Simulation summary

formula  space group  experimental value  theory  result
strontium lead tin oxide (SrPbSn2O6)  I-42m, no. 121  -  DFT-HSE06  density 7.821 g/cc; avg. NN distance rNN 2.166 Å; lattice constant a 5.690 Å; c-axis length 8.238 Å; average bond length from Sr to its 8 closest atoms 2.723 Å; average bond length from Pb to its 8 closest atoms 2.736 Å
Ca2CdAuZn4  Pm  -  DFT-PBEsol  density 6.914 g/cc; avg. NN distance rNN 2.707 Å; average bond length from Au to its 9 closest atoms 2.854 Å; average bond length from Cd to its 9 closest atoms 2.865 Å
Ag2ZnSnS4  I-42m  a = 5.786, c = 10.829 Å (pirquitasite, stannite type); Ag2ZnSnS4 (pirquitasite, I-4): density 4.822 g/cm³ (X-ray density, natural mineral)  DFT-r2SCAN  density 4.783 g/cc; avg. NN distance rNN 2.411 Å; lattice constant a 5.482 Å; c-axis length 12.20 Å; average bond length from Ag to its 4 closest atoms 2.548 Å
SrPbBaBN3  I4/mmm  -  DFT-r2SCAN  density 6.045 g/cc; avg. NN distance rNN 1.983 Å; lattice constant a 5.692 Å; c-axis length 16.45 Å; average distance from Sr to the nearest atom 2.455 Å; average distance from Pb to the nearest atom 2.260 Å
Zr2TiPd3GeSi2  Imm2  -  DFT-r2SCAN  density 6.870 g/cc; avg. NN distance rNN 2.560 Å; lattice constant a 4.257 Å; lattice parameter b 12.78 Å; c-axis length 6.028 Å; average bond length from Ti to its 4 closest atoms 2.541 Å
Hf3TiPt18In2 intermetallic  I4mm, no. 107  -  DFT-r2SCAN  density 18.76 g/cc; avg. NN distance rNN 2.776 Å; lattice constant a 5.652 Å; c-axis length 23.96 Å; average bond length from Ti to its 12 closest atoms 2.789 Å; average bond length from Hf to its 12 closest atoms 2.814 Å
MoW3S6  Pm  -  DFT-r2SCAN  density 8.358 g/cc; avg. NN distance rNN 2.396 Å; lattice constant a 6.155 Å; lattice parameter b 3.215 Å; c-axis length 8.647 Å; β (conventional cell) 102.8 °
magnesium gallium aluminum oxide (MgGaAlO4)  Imma, no. 74  -  DFT-PBEsol  density 4.396 g/cc; avg. NN distance rNN 1.941 Å; lattice constant a 5.780 Å; lattice parameter b 5.858 Å; c-axis length 8.256 Å; average bond length from Mg to its 4 closest atoms 1.961 Å
Co2Rh4Ni5  P-1  -  DFT-PBEsol  density 10.63 g/cc; avg. NN distance rNN 2.477 Å; lattice constant a 4.429 Å; lattice parameter b 5.659 Å; c-axis length 5.704 Å; average bond length from Rh to its 12 closest atoms 2.563 Å
Ag3 Cl1 F5  Imm2, no. 44  -  r2SCAN+D3(BJ)  density 5.452 g/cc; avg. NN distance rNN 2.115 Å; lattice constant a 4.764 Å; lattice parameter b 10.38 Å; c-axis length 5.591 Å; average bond length from F to its 2 closest atoms 2.148 Å
titanium tungsten oxide (TiW7O16)  P1, no. 1  -  DFT-r2SCAN  density 10.92 g/cc; avg. NN distance rNN 2.015 Å; lattice constant a 6.406 Å; lattice parameter b 6.675 Å; c-axis length 6.689 Å; average bond length from Ti to its 7 closest atoms 2.070 Å
AlInCu intermetallic  Ima2, no. 46  -  DFT-r2SCAN  density 6.681 g/cc; avg. NN distance rNN 2.626 Å; lattice constant a 5.118 Å; lattice parameter b 6.379 Å; c-axis length 6.253 Å; average bond length from Al to its 15 closest atoms 3.074 Å